| crystal | symmetry | system | theory | remark | result | experimental value |
|---|---|---|---|---|---|---|
| PbSnPBi | R3m | P = 1 GPa | PBE | - | density of states within about 0.2 eV of the Fermi level 0.385 states/eV per atom | - |
| GaBC | P6̄m2 | - | PBEsol | - | density of states within about 0.2 eV of the Fermi level 0.266 states/eV per atom; mean Fermi velocity 7.556 10⁵ m/s | - |
| rock-salt SnP | Fm-3m | - | PBEsol | - | density of states within about 0.2 eV of the Fermi level 0.316 states/eV per atom; mean Fermi velocity 14.05 10⁵ m/s; energy relative to the P-3m1 structure -68.21 meV/atom | - |
| NbVCSi | R3m | - | PBEsol | - | density of states within about 0.2 eV of the Fermi level 0.908 states/eV per atom; mean Fermi velocity 3.482 10⁵ m/s | - |
| TaSnSe₄ | - | atomically thin sheet | PBE | - | density of states within about 0.2 eV of the Fermi level 0.419 states/eV per atom | - |
| D019 V₃Sn | - | P = 8 GPa | PBEsol | - | density of states within about 0.2 eV of the Fermi level 1.319 states/eV per atom | - |
| Ni₃Fe | I4/mmm | (001) biaxial strain, ε = +2.4% | PBE | - | density of states within about 0.2 eV of the Fermi level 0.988 states/eV per atom; mean Fermi velocity 2.441 10⁵ m/s; spin polarisation near the Fermi level -67.39 %; largest spin moment on one atom 2.805 μB | unstrained Ni3Fe (Cu3Au type, Pm-3m): ordered moment = 2.97 μB (for Fe, ordered, neutron diffraction) |
| PtCuAsS₂ | Cmc2₁ | - | r2SCAN | doubtful | density of states within about 0.2 eV of the Fermi level 0.066 states/eV per atom | - |
| CdCu₃O₄ | P3m1 | - | PBE | - | density of states within about 0.2 eV of the Fermi level 0.985 states/eV per atom; spin polarisation near the Fermi level -20.21 %; largest spin moment on one atom 0.356 μB | - |
| NiSBr | Pmmn | - | r2SCAN+rVV10 | - | density of states within about 0.2 eV of the Fermi level 0.527 states/eV per atom | - |
| VPtSSe3 | P3m1 | +4.5% shear strain between [1-100] and [0001] | PBE+D3(BJ) | - | density of states within about 0.2 eV of the Fermi level 0.464 states/eV per atom; spin polarisation near the Fermi level 76.81 %; largest spin moment on one atom 1.266 μB; energy relative to the unstrained cell 3.245 meV/atom; shear stress 1.118 GPa | - |
| ordered TiSi₀.₅Sn₀.₅ | Pmmm | at the lattice parameters of Ti₂SiGe | LDA | - | density of states within about 0.2 eV of the Fermi level 0.602 states/eV per atom | - |